formula & symmetry & method & CBM effective mass [m_e] \\
\hline
NaTl$_{2}$InCl$_{6}$ & No. 14 & r2SCAN+rVV10 & 0.94 \\
MnSiPO & No. 26 & r2SCAN meta-GGA & 1.20 \\
Ti$_{2}$IBr$_{2}$Cl & No. 31 & r2SCAN+U+rVV10 & 5.40 \\
MnCr$_{2}$F$_{8}$ & No. 121 & r2SCAN+U & 3.60 \\
Cs3NaZn2H8 & P-3m1 & r2SCAN meta-GGA & 0.53 \\
Cs2SrCrCl6 & I4/mmm & r2SCAN+U+rVV10 & 1.90 \\
Al$_{2}$O$_{3}$ & No. 1 & r2SCAN meta-GGA & 0.47 \\
MgAlNpO$_{6}$ & No. 163 & r2SCAN meta-GGA & 26.00 \\
NiTc$_{2}$O$_{8}$ & No. 164 & r2SCAN+U+rVV10 & 5.00 \\
cubic K$_{3}$AlF$_{6}$ & - & r2SCAN meta-GGA & 0.56 \\
C$_{14}$H$_{9}$MnO$_{7}$ & No. 2 & r2SCAN+rVV10 & 24.00 \\
K$_{2}$Y$_{2}$HfSe$_{6}$ & No. 12 & r2SCAN+rVV10 & 0.65 \\
Ag$_{6}$TaNbTe$_{8}$ & No. 115 & r2SCAN+rVV10 & 1.20 \\
Na$_{3}$WH$_{8}$ & No. 121 & r2SCAN meta-GGA & 9.90 \\
Ba$_{4}$B$_{8}$TeO$_{19}$ & No. 9 & r2SCAN meta-GGA & 9.00 \\
SrInAlS$_{4}$ & No. 63 & r2SCAN+rVV10 & 0.31 \\
Cs2CdSn & Cmcm & r2SCAN meta-GGA & 0.56 \\
CsBi & No. 14 & r2SCAN+rVV10 & 0.55 \\
LiPb$_{2}$NpTe$_{4}$ & No. 10 & r2SCAN+rVV10 & 0.47 \\
TiP$_{2}$S$_{6}$ & No. 43 & r2SCAN meta-GGA & 4.30 \\
Li$_{3}$AtCl$_{2}$ & No. 44 & r2SCAN meta-GGA & 0.41 \\
C$_{14}$H$_{4}$N$_{2}$O$_{8}$Pb$_{2}$ & No. 15 & r2SCAN+rVV10 & 2.80 \\
C$_{15}$H$_{20}$O$_{4}$S & No. 2 & r2SCAN+rVV10 & 12.00 \\
CsSr$_{4}$(BO$_{3}$)$_{3}$ & No. 40 & r2SCAN meta-GGA & 1.10 \\
PtIn$_{6}$Si$_{2}$O$_{9}$ & No. 225 & r2SCAN meta-GGA & 0.40 \\
SrYAuSe3 & P21/m & r2SCAN+rVV10 & 0.32 \\
PdF$_{5}$ & No. 15 & r2SCAN+rVV10 & 5.70 \\
KScP$_{2}$O$_{7}$ & No. 14 & r2SCAN meta-GGA & 24.00 \\
Ba2Sc2O5 & Ima2 & r2SCAN meta-GGA & 0.82 \\
AgInF6 & R-3 & r2SCAN meta-GGA & 16.00 \\
monticellite (CaMgSiO4) & Pnma & r2SCAN meta-GGA & 0.48 \\
orthorhombic Sr2Ge & Pnma & r2SCAN meta-GGA & 0.29 \\